1. Zr-Mo-Cu compound Zr2MoCu in Fm-3m, neutral Mo-site vacancy, cell size N_atoms = 32: DFT (PBEsol) density of states within about 0.4 eV of the Fermi level 0.770 states/eV per atom
2. La2Cu4Ga3Sn in P-4m2, neutral Cu-on-Ga antisite (4-fold site), 30-atom cell: DFT (r2SCAN) mean outward shift of the defect site's first shell of neighbours 0.053 Å, largest shift of a host atom 0.094 Å
3. La-Y-Bi compound LaYBi in I4/mmm, (001) surface plane, thickness t = 8.9 Å: DFT (r2SCAN) mean distance to the nearest neighbour 3.221 Å, distance between the film's outermost nuclei 5.960 Å, shortest distance between two atoms 3.215 Å
4. La-Pd-Cu-Al compound La2PdCu3Al4 in P-4m2: DFT (r2SCAN) lattice constant a 4.305 Å, lattice constant c 10.22 Å
5. BaCu2SnSe4 in Ama2, V substituting for Sn, 1 in 4: hybrid DFT (HSE06) calculated gap between filled and empty levels 0.840 eV, net spin moment of the cell 1 μB, largest spin moment on one atom 1.306 μB
6. ordered Hf1.5Ti1.5CN2 in P4mm, substitutional Se on the N site (site 3 of 4), substituted fraction x = 1/16: DFT (r2SCAN) (remark: doubtful) substitution energy 3.48 eV
7. Rh2InSn in I4/mmm, (100) surface, 8.7 Å film: hybrid DFT (HSE06) (remark: doubtful: it includes the strain energy of another functional's geometry) surface energy 1.02 J/m²
8. Ba-Ag-Zn compound BaAg2Zn2 in I4/mmm, (100) surface plane, thickness t = 7.1 Å: WC work function 2.91 eV